Calculated properties

According to GW (G0W0 from r2SCAN), weberite-type La3TaO7 [Cmcm] has a calculated band gap of 5.46 eV. When it is measured, the band gap is 4.6 eV (orthorhombic weberite).
According to r2SCAN+U, Ag2 Co1 F7 Ni1 [Imma] has a field gradient Vzz (Ni) of -2.56 ×10²¹ V/m², a field gradient's asymmetry (Ni) of 0.07, a quadrupole coupling size (Ni) of 10.0 MHz, a highest NQR line (Ni) of 5.02 MHz, a field gradient Vzz (Co) of -17.7 ×10²¹ V/m² and a field gradient's asymmetry (Co) of 0.84.
At the r2SCAN + SOC level, Co1 Pd2 Pt1 [P4mm] shows an orbital moments (spins along c, Co) of 0.098 μB, an orbital moments (spins along c, Pt) of 0.077 μB, an orbital moments (spins along a, Co) of 0.062 μB and an orbital moments (spins along a, Pt) of 0.101 μB.
According to r2SCAN + SOC, Mn1 Pd2 Zn1 [Pmmm] has an orbital moments (spins along c, Mn) of 0.013 μB and an orbital moments (spins along b, Mn) of 0.012 μB.
At the r2SCAN meta-GGA level, Ca3Mg2Cu [Cmcm] shows a field gradient Vzz (Mg) of -0.78 ×10²¹ V/m², a field gradient's asymmetry (Mg) of 0.57, a quadrupole coupling size (Mg) of 3.76 MHz, a highest NQR line (Mg) of 1.07 MHz, a field gradient Vzz (Cu) of -2.73 ×10²¹ V/m² and a field gradient's asymmetry (Cu) of 0.11.
According to r2SCAN+rVV10, Au1 Ba4 I2 Ir1 [P2/m] has a field gradient Vzz (Ir) of -6.60 ×10²¹ V/m², a field gradient's asymmetry (Ir) of 0.27, a quadrupole coupling size (Ir) of 130 MHz, a highest NQR line (Ir) of 65.9 MHz, a field gradient Vzz (Au) of 12.0 ×10²¹ V/m² and a field gradient's asymmetry (Au) of 0.78.
At the r2SCAN+rVV10 with HSE06 band edges level, cubic BaS(100)/tetragonal Bi2OS2(001) shows a valence offset (film less substrate) of 0.02 eV and a conduction offset (film less substrate) of 2.42 eV.
According to r2SCAN meta-GGA, TaN on a CdS(10-10) substrate has an interface energy of 0.22 J/m².
At the r2SCAN meta-GGA level, the 193Ir Mössbauer resonance in Co1 Ir1 V1 Zn1 [F-43m] shows a quadrupole splitting (Ir) of -0.14 mm/s, a field gradient Vzz (Ir) of -0.90 ×10²¹ V/m² and a field gradient's asymmetry (Ir) of 0.00.
According to r2SCAN with HSE06 band edges, an interstitial Cu atom in magnesium oxide (MgO) [Fm-3m] (remark: further charges may be stable) has a transition level above valence band (+2/+1) of 1.22 eV and a transition level below conduction band (+2/+1) of 5.33 eV.
According to r2SCAN meta-GGA, YHfSn [P4/nmm] (remark: metallic, and in good metals electrons carry most of the heat) has a bulk over shear modulus of 1.94, a longitudinal sound speed of 4.09 km/s, a transverse sound speed of 2.26 km/s, a mean sound speed of 2.52 km/s, a Debye temperature of 254 K and a minimum lattice thermal conductivity of 0.55 W/(m K).
At the r2SCAN + SOC level, holes in lithium yttrium tungstate (LiYW2O8) [P2/c] shows a highest power factor over relaxation time (600 K) of 15 ×10¹⁰ W/(m K² s) and a highest power factor over relaxation time (900 K) of 17 ×10¹⁰ W/(m K² s).